According to r2SCAN, Sr2Pd2Pt2P3 (space group I-4m2) has an electrons per atom (filled shells, Pd 4d) of 9.3, a band centre from the Fermi level (filled shells, Pd 4d) of -3.15 eV, an electrons per atom (filled shells, Pt 5d) of 9.1, a band centre from the Fermi level (filled shells, Pt 5d) of -3.37 eV, an electrons per atom (filled shells, P 3p) of 3.9 and a band centre from the Fermi level (filled shells, P 3p) of -3.98 eV.